| Formula | Space group | Case | Functional | Specific surface energy [J/m^2] |
|---|---|---|---|---|
| HgZnO2 | P3m1 | (11-20) surface, 6.7 Å film | PET-OMat-S+D3(BJ) (machine-learned potential) | 0.57 |